hexagonal La2O3, N–Sr complex (NO–SrLa), charge +3, spin 1/2, on the O site with 4 La at a mean 2.39 Å, about C1 symmetry, nucleus: Sr with 7 O at 2.42 to 2.86 Å and 1 N at 2.66 Å, part of the defect, 2.66 Å from the atom with the most spin by DD-PBE0 on HSE06 geometries (remark: the sign means little, as η is near 1) => CQ(⁸⁷Sr) 25.5 MHz